DFT results

CrV7O8 (space group C2/m) by r2SCAN+U → magnetization M 0.0 μB per atom
lutetium magnesium titanium oxide (Lu₂MgTiO₆) (space group #14) by r2SCANh → magnetization M 0.0 μB per atom